Simulation summary

- Hf2InTe4 (space group P2/m), neutral Te vacancy (5-fold site), 28-atom cell, from the pure elements: r2SCAN meta-GGA defect formation energy 2.19 eV
- cubic TiW<sub>2</sub>Mn (space group No. 216): MACE-MPA-0 (machine-learned potential) cell volume per atom 15.0 Å^3/atom
- monoclinic TaNbN(010) slab (space group No. 11), 6.2 Å film: r2SCAN meta-GGA ⟨d<sub>NN</sub>⟩ 2.084 Å, z<sub>max</sub> − z<sub>min</sub> of the slab's atomic positions 4.563 Å, minimum atomic pair distance r<sub>min</sub> 2.029 Å
- rhombohedral Ca<sub>4</sub>Mg<sub>3</sub> (space group No. 148), neutral native calcium interstitial, 28-atom cell, Ca-rich: AM05 (remark: doubtful: it includes the strain energy of another functional's geometry) defect formation energy 1.15 eV